Calculated properties

H⁺ release from [ZrCl(OH)(H$_{2}$O)$_{6}$]²⁺ yielding [ZrCl(OH)$_{2}$(H$_{2}$O)$_{3}$]⁺ + 2 H$_{2}$O in water; DLPNO-CCSD(T)/CBS//B3LYP-D4 plus ωB97M-V/SMD solvation with no outer waters and a literature proton hydration energy (remark: the same calculation in ωB97M-V/SMD missed its lab check; the method's mean absolute error on like measurements is 4.4 log units); acid dissociation constant (pKa) at 25 °C -6.0
4H-SiC (space group P6$_{3}$mc, hexagonal), carbon–nitrogen defect pair ($\mathrm{C_{i}}$–$\mathrm{N_{i}}$), 4H polytype, charge 0, spin 1/2, about C1 symmetry, nucleus: Si with 4 C at 1.85 to 1.90 Å, 2.76 Å from the atom with the most spin; r2SCAN on HSE06 geometries (remark: this charge is never the stable one; the isotropic part lacks core polarization); A$_{iso}$(²⁹Si) -119 MHz; anisotropic HF interaction constant b for ²⁹Si (defined by A∥ = a + 2b) -7.45 MHz
the gas-phase dissociation tfac⁻ → CH3C(O)CHCO⁻ + CF3, parent molecule: the neutral radical of the trifluoroacetylacetonato ligand; ωB97M-V//ωB97X-D3(BJ) (remark: not checked against measurements); 0 K dissociation energy 3.97 eV
bare α-Al2O3(0001), ordered monolayer of the thiol C12H10S (R-SH → RS* + H*, R = biphenyl-4-yl, H* on a surface anion), 3.41 molecules per nm², 2 per cell; r2SCAN+rVV10 on rev-vdW-DF2 geometries (remark: this kind of calculation missed its lab check; such changes were mostly too negative); work function change upon coating (vacuum level shift, no band bending) 0.68 eV
gas-phase EI fragmentation CF$_{2}$CFCF$_{2}$ + e⁻ → [CF$_{2}$CFCF]⁺ + F + 2e⁻, parent molecule: pentafluoroallyl radical; PBE0-D3(BJ)//ωB97X-D3(BJ) (remark: not checked against measurements); thermodynamic threshold energy at 0 K 13.35 eV
a-SiO$_{2}$ slab with 4.1 surface OH per nm², reaction OH* + pyrrole → NC4H4* + H2O, slab cell with a surface area of 1.45 nm²; HSE06-D3(BJ)//r2SCAN+rVV10 (remark: r2SCAN+rVV10 missed its lab check on barriers; an approximate top, which may be no true saddle; one patch of a glass that a learned potential made; the adsorbed and transition states count from slightly different forms of the surface; the slab has a lower form); ΔE‡ (from the adsorbed state) 1.79 eV
polar orthorhombic (Pca21) HfO2 with uncompensated vacancies on 6.25% of the O sites, stress-free, Hf32O60 cell; HSE06 (remark: not checked against measurements); Hill average of the bulk modulus, K$_{H}$ 203 GPa; VRH shear modulus 114 GPa
the gas-phase dissociative electron attachment e⁻ + Ru(CO)4(thf) → Ru(CO)3(thf)⁻ + CO, thf: tetrahydrofuran; B2GP-PLYP-D3(BJ)//ωB97X-D3(BJ) (remark: not checked against measurements); thermodynamic threshold energy at 0 K 0.15 eV